Relaxed structures from a DFT study of SiH3Cl adsorbed on Si-terminated C54-TiSi2(111) precovered with 5.9 I per nm²

They can include metastable forms and reference structures, such as a clean host or a free molecule. Learned potentials proposed many of the starting structures, and made any amorphous part.

A slab (ClH3I8Si49Ti24), relaxed in rev-vdW-DF2 with the first 30 atoms held:
85
Lattice="11.8869 0 0 -3.2621 11.4608 0 0 0 25" pbc="T T F"
Si 0.07 2.651 6
Si 6.014 2.651 6
Si 2.945 6.471 6
Si 8.889 6.471 6
Si -0.123 10.292 6
Si 5.82 10.292 6
Si 3.042 1.896 6.934
Si 8.986 1.896 6.934
Si -0.026 5.716 6.934
Si 5.917 5.716 6.934
Si 2.849 9.536 6.934
Si 8.792 9.536 6.934
Ti 5.072 0.384 7.256
Ti 11.016 0.384 7.256
Ti 2.004 4.204 7.256
Ti 7.947 4.204 7.256
Ti -1.065 8.024 7.256
Ti 4.879 8.024 7.256
Ti -0.968 3.448 8.19
Ti 4.975 3.448 8.19
Ti 1.907 7.269 8.19
Ti 7.85 7.269 8.19
Ti -1.162 11.089 8.19
Ti 4.782 11.089 8.19
Si 1.062 1.936 8.512
Si 7.005 1.936 8.512
Si 3.937 5.757 8.512
Si 9.88 5.757 8.512
Si 0.868 9.577 8.512
Si 6.812 9.577 8.512
Si 3.972 1.237 9.434
Si 9.919 1.217 9.422
Si 0.913 5.048 9.437
Si 6.825 5.023 9.437
Si -2.157 8.855 9.456
Si 3.76 8.863 9.451
Si 2.909 3.48 9.734
Si 8.821 3.459 9.717
Si -0.153 7.291 9.716
Si 5.759 7.285 9.702
Si 2.684 11.13 9.735
Si 8.652 11.104 9.723
Si -0.026 2.717 10.493
Si 8.785 6.528 10.494
Si -0.247 10.314 10.487
Si 5.726 10.32 10.467
Si 2.838 6.506 10.601
Si 5.954 2.672 10.658
Ti 1.985 1.148 11.114
Ti 8.003 1.121 11.085
Ti -1.088 4.986 11.087
Ti 4.867 4.974 11.103
Ti 1.779 8.797 11.128
Ti 7.747 8.795 11.093
Ti -1.192 8.062 11.949
Ti 10.929 0.393 11.955
Ti 5.033 0.503 12.023
Ti 7.833 4.141 12.008
Ti 1.9 4.316 11.978
Ti 4.77 7.986 11.958
Si 3.825 2.717 12.137
Si 0.767 6.548 12.148
Si 6.779 6.486 12.225
Si 3.638 10.303 12.242
Si 9.854 2.673 12.284
Si -2.333 10.309 12.351
Si 0.314 2.45 12.828
Si 9.11 6.236 12.842
Si 5.946 10.209 12.796
Si 0.018 10.295 12.82
Si 2.878 6.771 13.19
Si 5.806 3.168 13.259
I 6.187 0.005 14.64
I 8.892 3.352 14.714
I 6.042 7.647 14.652
I 1.312 3.735 14.821
I -1.575 7.382 14.849
I 8.542 11.187 14.761
H -0.005 10.098 15.515
I 2.321 7.302 15.644
I 5.148 3.749 15.652
H 3.143 0.837 16.581
Si 0.056 10.838 16.811
H 1.315 10.538 17.541
Cl -1.517 10.153 17.983

A slab (ClH3I8Si49Ti24), relaxed in rev-vdW-DF2 with the first 30 atoms held:
85
Lattice="11.8869 0 0 -3.2621 11.4608 0 0 0 25" pbc="T T F"
Si 0.07 2.651 6
Si 6.014 2.651 6
Si 2.945 6.471 6
Si 8.889 6.471 6
Si -0.123 10.292 6
Si 5.82 10.292 6
Si 3.042 1.896 6.934
Si 8.986 1.896 6.934
Si -0.026 5.716 6.934
Si 5.917 5.716 6.934
Si 2.849 9.536 6.934
Si 8.792 9.536 6.934
Ti 5.072 0.384 7.256
Ti 11.016 0.384 7.256
Ti 2.004 4.204 7.256
Ti 7.947 4.204 7.256
Ti -1.065 8.024 7.256
Ti 4.879 8.024 7.256
Ti -0.968 3.448 8.19
Ti 4.975 3.448 8.19
Ti 1.907 7.269 8.19
Ti 7.85 7.269 8.19
Ti -1.162 11.089 8.19
Ti 4.782 11.089 8.19
Si 1.062 1.936 8.512
Si 7.005 1.936 8.512
Si 3.937 5.757 8.512
Si 9.88 5.757 8.512
Si 0.868 9.577 8.512
Si 6.812 9.577 8.512
Si 3.966 1.206 9.441
Si 9.906 1.215 9.445
Si 0.911 5.03 9.443
Si 6.85 5.049 9.432
Si -2.174 8.861 9.427
Si 3.784 8.857 9.438
Si 2.918 3.45 9.73
Si 8.826 3.483 9.724
Si -0.191 7.297 9.708
Si 5.797 7.282 9.723
Si 2.689 11.104 9.711
Si 8.674 11.103 9.726
Si -0.028 2.702 10.496
Si 5.879 2.674 10.495
Si 2.864 6.537 10.494
Si 5.721 10.37 10.507
Si 8.813 6.492 10.637
Si -0.213 10.291 10.639
Ti 1.978 1.136 11.112
Ti 7.936 1.181 11.103
Ti -1.041 4.974 11.093
Ti 4.856 4.957 11.101
Ti 1.849 8.8 11.103
Ti 7.719 8.786 11.098
Ti 4.941 0.344 11.97
Ti 10.923 0.424 11.96
Ti 1.938 4.232 11.973
Ti 7.899 4.261 12.012
Ti -1.165 8.025 11.972
Ti 4.794 8.055 11.967
Si 3.843 2.661 12.209
Si 9.844 2.707 12.232
Si 0.837 6.515 12.202
Si 6.747 6.491 12.151
Si -2.286 10.294 12.157
Si 3.714 10.352 12.25
Si 0.311 2.467 12.845
Si 6.138 2.606 12.831
Si 3.191 6.272 12.838
Si 6.07 10.075 12.854
Si 8.784 6.914 13.239
Si -0.254 10.685 13.249
I 9.029 3.773 14.648
I 0.156 7.606 14.57
I 2.945 11.398 14.67
I 7.178 11.32 14.83
I 1.431 3.672 14.877
I 4.423 7.366 14.866
H 5.257 3.719 15.266
I 8.267 7.476 15.683
I -0.828 11.215 15.685
Si 5.25 4.022 16.729
H 3.914 4.53 17.142
H 6.322 4.992 17.071
Cl 5.612 2.255 17.749

A slab (ClH3I8Si49Ti24), relaxed in rev-vdW-DF2 with the first 30 atoms held:
85
Lattice="11.8869 0 0 -3.2621 11.4608 0 0 0 25" pbc="T T F"
Si 0.07 2.651 6
Si 6.014 2.651 6
Si 2.945 6.471 6
Si 8.889 6.471 6
Si -0.123 10.292 6
Si 5.82 10.292 6
Si 3.042 1.896 6.934
Si 8.986 1.896 6.934
Si -0.026 5.716 6.934
Si 5.917 5.716 6.934
Si 2.849 9.536 6.934
Si 8.792 9.536 6.934
Ti 5.072 0.384 7.256
Ti 11.016 0.384 7.256
Ti 2.004 4.204 7.256
Ti 7.947 4.204 7.256
Ti -1.065 8.024 7.256
Ti 4.879 8.024 7.256
Ti -0.968 3.448 8.19
Ti 4.975 3.448 8.19
Ti 1.907 7.269 8.19
Ti 7.85 7.269 8.19
Ti -1.162 11.089 8.19
Ti 4.782 11.089 8.19
Si 1.062 1.936 8.512
Si 7.005 1.936 8.512
Si 3.937 5.757 8.512
Si 9.88 5.757 8.512
Si 0.868 9.577 8.512
Si 6.812 9.577 8.512
Si 3.98 1.213 9.44
Si 9.919 1.231 9.432
Si 0.892 5.038 9.427
Si 6.849 5.037 9.437
Si 3.778 8.849 9.44
Si -2.169 8.855 9.444
Si 2.875 3.475 9.711
Si 8.864 3.464 9.725
Si -0.142 7.281 9.725
Si 5.76 7.287 9.707
Si 2.724 11.088 9.724
Si 8.632 11.123 9.719
Si 5.929 2.721 10.494
Si 8.79 6.55 10.506
Si 5.697 10.326 10.515
Si -0.201 10.352 10.504
Si -0.006 2.668 10.64
Si 2.852 6.465 10.629
Ti 7.919 1.141 11.094
Ti 2.032 1.156 11.085
Ti -1.103 4.962 11.099
Ti 4.91 4.981 11.103
Ti 1.797 8.77 11.112
Ti 7.745 8.821 11.099
Ti 5.011 0.399 11.971
Ti 10.967 0.432 12.005
Ti 1.897 4.197 11.982
Ti 7.853 4.241 11.969
Ti 4.749 7.978 11.969
Ti -1.149 8.055 11.961
Si 9.803 2.662 12.148
Si 3.903 2.687 12.216
Si 0.786 6.467 12.154
Si 6.79 6.541 12.221
Si -2.217 10.336 12.195
Si 3.678 10.303 12.2
Si 6.261 2.435 12.833
Si 9.136 6.259 12.856
Si 0.148 10.074 12.852
Si 5.971 10.215 12.867
Si -0.059 3.096 13.243
Si 2.834 6.813 13.239
I 0.381 0.005 14.579
I 3.161 3.701 14.592
I 6.022 7.678 14.681
I 7.371 3.645 14.844
I -1.631 7.488 14.834
I 1.315 11.255 14.866
H 9.059 0.666 15.397
I -0.641 3.578 15.71
I 2.237 7.299 15.68
Si 8.999 0.503 16.875
Cl 4.436 10.387 17.256
H 10.327 0.146 17.438
H 8.45 1.72 17.529

A slab (ClH3I8Si49Ti24), relaxed in rev-vdW-DF2 with the first 30 atoms held:
85
Lattice="11.8869 0 0 -3.2621 11.4608 0 0 0 25" pbc="T T F"
Si 0.07 2.651 6
Si 6.014 2.651 6
Si 2.945 6.471 6
Si 8.889 6.471 6
Si -0.123 10.292 6
Si 5.82 10.292 6
Si 3.042 1.896 6.934
Si 8.986 1.896 6.934
Si -0.026 5.716 6.934
Si 5.917 5.716 6.934
Si 2.849 9.536 6.934
Si 8.792 9.536 6.934
Ti 5.072 0.384 7.256
Ti 11.016 0.384 7.256
Ti 2.004 4.204 7.256
Ti 7.947 4.204 7.256
Ti -1.065 8.024 7.256
Ti 4.879 8.024 7.256
Ti -0.968 3.448 8.19
Ti 4.975 3.448 8.19
Ti 1.907 7.269 8.19
Ti 7.85 7.269 8.19
Ti -1.162 11.089 8.19
Ti 4.782 11.089 8.19
Si 1.062 1.936 8.512
Si 7.005 1.936 8.512
Si 3.937 5.757 8.512
Si 9.88 5.757 8.512
Si 0.868 9.577 8.512
Si 6.812 9.577 8.512
Si 3.979 1.21 9.443
Si 9.918 1.229 9.432
Si 0.895 5.041 9.427
Si 6.852 5.037 9.438
Si 3.772 8.847 9.441
Si -2.175 8.856 9.444
Si 2.877 3.476 9.708
Si 8.865 3.462 9.723
Si -0.144 7.283 9.726
Si 5.757 7.284 9.711
Si 2.725 11.09 9.73
Si 8.633 11.123 9.724
Si 5.932 2.717 10.494
Si 8.789 6.55 10.507
Si -0.222 10.342 10.496
Si 5.686 10.314 10.495
Si -0.006 2.672 10.637
Si 2.856 6.471 10.639
Ti 7.925 1.137 11.101
Ti 2.028 1.154 11.094
Ti -1.1 4.965 11.098
Ti 4.917 4.98 11.104
Ti 1.784 8.777 11.112
Ti 7.743 8.821 11.104
Ti 5.006 0.412 11.972
Ti 10.967 0.441 12.012
Ti 1.903 4.205 11.973
Ti 7.862 4.235 11.966
Ti 4.747 7.984 11.97
Ti -1.157 8.065 11.96
Si 3.905 2.695 12.203
Si 9.815 2.671 12.151
Si 0.782 6.473 12.157
Si 6.782 6.532 12.25
Si -2.237 10.348 12.232
Si 3.649 10.302 12.209
Si 6.259 2.452 12.837
Si 0.117 10.109 12.845
Si 5.944 10.247 12.832
Si 9.139 6.256 12.854
Si -0.035 3.093 13.239
Si 2.814 6.865 13.249
I 3.223 3.785 14.571
I -3.054 11.411 14.648
I 6.013 7.578 14.67
I -1.639 7.499 14.83
I 7.49 3.547 14.866
I 1.237 11.312 14.877
H 5.048 11.359 15.265
I -0.552 3.653 15.684
I 2.241 7.394 15.685
Si 8.305 0.198 16.728
H 6.974 0.72 17.141
H 9.386 1.155 17.074
Cl 5.382 9.885 17.745

A slab (ClH3I8Si49Ti24), relaxed in rev-vdW-DF2 with the first 30 atoms held:
85
Lattice="11.8869 0 0 -3.2621 11.4608 0 0 0 25" pbc="T T F"
Si 0.07 2.651 6
Si 6.014 2.651 6
Si 2.945 6.471 6
Si 8.889 6.471 6
Si -0.123 10.292 6
Si 5.82 10.292 6
Si 3.042 1.896 6.934
Si 8.986 1.896 6.934
Si -0.026 5.716 6.934
Si 5.917 5.716 6.934
Si 2.849 9.536 6.934
Si 8.792 9.536 6.934
Ti 5.072 0.384 7.256
Ti 11.016 0.384 7.256
Ti 2.004 4.204 7.256
Ti 7.947 4.204 7.256
Ti -1.065 8.024 7.256
Ti 4.879 8.024 7.256
Ti -0.968 3.448 8.19
Ti 4.975 3.448 8.19
Ti 1.907 7.269 8.19
Ti 7.85 7.269 8.19
Ti -1.162 11.089 8.19
Ti 4.782 11.089 8.19
Si 1.062 1.936 8.512
Si 7.005 1.936 8.512
Si 3.937 5.757 8.512
Si 9.88 5.757 8.512
Si 0.868 9.577 8.512
Si 6.812 9.577 8.512
Si 3.972 1.208 9.44
Si 9.911 1.215 9.444
Si 0.911 5.033 9.44
Si 6.85 5.051 9.432
Si -2.176 8.858 9.427
Si 3.78 8.857 9.437
Si 2.918 3.448 9.724
Si 8.825 3.483 9.719
Si -0.193 7.295 9.711
Si 5.795 7.284 9.725
Si 2.691 11.108 9.707
Si 8.676 11.101 9.724
Si -0.007 2.712 10.504
Si 5.891 2.685 10.515
Si 2.861 6.542 10.494
Si 5.722 10.37 10.506
Si 8.812 6.489 10.64
Si -0.216 10.285 10.629
Ti 1.99 1.129 11.112
Ti 7.939 1.18 11.099
Ti -1.036 4.976 11.085
Ti 4.85 4.962 11.094
Ti 1.841 8.802 11.103
Ti 7.715 8.783 11.099
Ti 4.942 0.337 11.969
Ti 10.931 0.414 11.961
Ti 1.942 4.22 11.971
Ti 7.899 4.252 12.005
Ti -1.171 8.017 11.982
Ti 4.785 8.061 11.968
Si 6.735 6.483 12.148
Si 3.872 2.663 12.2
Si 9.863 2.695 12.195
Si 0.835 6.507 12.216
Si -2.283 10.287 12.154
Si 3.721 10.361 12.221
Si 3.193 6.256 12.834
Si 0.342 2.433 12.852
Si 6.164 2.574 12.867
Si 6.067 10.079 12.855
Si 8.76 6.916 13.243
Si -0.235 10.633 13.239
I 9.2 3.825 14.578
I 0.093 7.522 14.591
I 6.214 0.04 14.682
I 4.303 7.465 14.845
I 7.187 11.308 14.834
I 1.507 3.616 14.865
H 5.99 4.489 15.395
I 8.179 7.397 15.71
I -0.833 11.119 15.68
Si 5.93 4.321 16.872
Cl 4.606 2.765 17.25
H 7.254 3.941 17.431
H 5.403 5.544 17.532

A slab (ClH3I8Si49Ti24), relaxed in rev-vdW-DF2 with the first 30 atoms held:
85
Lattice="11.8869 0 0 -3.2621 11.4608 0 0 0 25" pbc="T T F"
Si 0.07 2.651 6
Si 6.014 2.651 6
Si 2.945 6.471 6
Si 8.889 6.471 6
Si -0.123 10.292 6
Si 5.82 10.292 6
Si 3.042 1.896 6.934
Si 8.986 1.896 6.934
Si -0.026 5.716 6.934
Si 5.917 5.716 6.934
Si 2.849 9.536 6.934
Si 8.792 9.536 6.934
Ti 5.072 0.384 7.256
Ti 11.016 0.384 7.256
Ti 2.004 4.204 7.256
Ti 7.947 4.204 7.256
Ti -1.065 8.024 7.256
Ti 4.879 8.024 7.256
Ti -0.968 3.448 8.19
Ti 4.975 3.448 8.19
Ti 1.907 7.269 8.19
Ti 7.85 7.269 8.19
Ti -1.162 11.089 8.19
Ti 4.782 11.089 8.19
Si 1.062 1.936 8.512
Si 7.005 1.936 8.512
Si 3.937 5.757 8.512
Si 9.88 5.757 8.512
Si 0.868 9.577 8.512
Si 6.812 9.577 8.512
Si 3.974 1.217 9.436
Si 9.906 1.22 9.428
Si 0.899 5.028 9.441
Si 6.84 5.034 9.446
Si -2.158 8.852 9.442
Si 3.783 8.871 9.432
Si 2.883 3.466 9.71
Si 8.869 3.462 9.725
Si -0.151 7.27 9.728
Si 5.758 7.303 9.723
Si 2.727 11.105 9.723
Si 8.627 11.116 9.71
Si 5.912 2.729 10.507
Si 2.816 6.5 10.5
Si 8.796 6.524 10.495
Si -0.204 10.36 10.496
Si -0.021 2.649 10.634
Si 5.746 10.312 10.641
Ti 7.909 1.145 11.098
Ti 2.039 1.161 11.103
Ti -1.087 4.953 11.114
Ti 4.867 5 11.101
Ti 1.786 8.779 11.097
Ti 7.782 8.794 11.094
Ti 4.984 0.417 11.968
Ti 10.912 0.381 11.977
Ti 1.875 4.161 11.975
Ti 7.858 4.241 11.96
Ti -1.127 8.048 11.975
Ti 4.827 8.08 12.006
Si 3.676 10.309 12.147
Si 3.912 2.717 12.232
Si 9.793 2.65 12.155
Si 0.787 6.483 12.203
Si 6.777 6.522 12.227
Si -2.231 10.334 12.209
Si 9.138 6.285 12.843
Si 3.083 6.409 12.841
Si 0.125 10.086 12.839
Si 6.259 2.439 12.857
Si -0.052 3.012 13.241
Si 5.701 10.747 13.247
I 6.021 7.614 14.61
I -2.937 11.388 14.581
I 3.129 3.816 14.694
I 7.369 3.675 14.832
I -1.592 7.487 14.888
I 1.335 11.2 14.851
H 2.098 7.478 15.286
I -0.663 3.51 15.679
I 5.158 11.251 15.695
Si 1.823 7.357 16.748
H 1.196 6.048 17.059
H 0.969 8.487 17.206
Cl 3.635 7.471 17.749

A slab (I8Si48Ti24), relaxed in rev-vdW-DF2 with the first 30 atoms held:
80
Lattice="11.8869 0 0 -3.2621 11.4608 0 0 0 25" pbc="T T F"
Si 0.07 2.651 6
Si 6.014 2.651 6
Si 2.945 6.471 6
Si 8.889 6.471 6
Si -0.123 10.292 6
Si 5.82 10.292 6
Si 3.042 1.896 6.934
Si 8.986 1.896 6.934
Si -0.026 5.716 6.934
Si 5.917 5.716 6.934
Si 2.849 9.536 6.934
Si 8.792 9.536 6.934
Ti 5.072 0.384 7.256
Ti 11.016 0.384 7.256
Ti 2.004 4.204 7.256
Ti 7.947 4.204 7.256
Ti -1.065 8.024 7.256
Ti 4.879 8.024 7.256
Ti -0.968 3.448 8.19
Ti 4.975 3.448 8.19
Ti 1.907 7.269 8.19
Ti 7.85 7.269 8.19
Ti -1.162 11.089 8.19
Ti 4.782 11.089 8.19
Si 1.062 1.936 8.512
Si 7.005 1.936 8.512
Si 3.937 5.757 8.512
Si 9.88 5.757 8.512
Si 0.868 9.577 8.512
Si 6.812 9.577 8.512
Si 3.968 1.207 9.441
Si 9.907 1.215 9.445
Si 0.91 5.032 9.441
Si 6.851 5.05 9.431
Si -2.174 8.861 9.427
Si 3.781 8.857 9.436
Si 2.917 3.448 9.725
Si 8.827 3.483 9.723
Si -0.192 7.296 9.709
Si 5.795 7.283 9.722
Si 2.69 11.106 9.71
Si 8.675 11.103 9.726
Si -0.023 2.703 10.498
Si 5.886 2.679 10.505
Si 2.863 6.538 10.494
Si 5.719 10.369 10.507
Si 8.815 6.491 10.639
Si -0.214 10.289 10.635
Ti 1.981 1.133 11.113
Ti 7.937 1.18 11.104
Ti -1.037 4.973 11.092
Ti 4.854 4.959 11.094
Ti 1.847 8.8 11.102
Ti 7.716 8.785 11.097
Ti 4.942 0.339 11.973
Ti 10.926 0.422 11.961
Ti 1.94 4.228 11.968
Ti 7.896 4.258 12.01
Ti -1.166 8.023 11.976
Ti 4.792 8.055 11.967
Si 6.747 6.489 12.143
Si 3.855 2.662 12.201
Si 9.849 2.705 12.225
Si 0.837 6.513 12.207
Si -2.288 10.291 12.155
Si 3.717 10.353 12.237
Si 0.319 2.465 12.847
Si 6.147 2.591 12.848
Si 3.191 6.264 12.836
Si 6.068 10.076 12.855
Si 8.773 6.926 13.244
Si -0.25 10.661 13.244
I 9.09 3.806 14.624
I 0.138 7.574 14.578
I 2.933 11.422 14.686
I 7.175 11.32 14.831
I 1.489 3.654 14.871
I 4.417 7.346 14.85
I 8.238 7.459 15.691
I -0.846 11.167 15.684
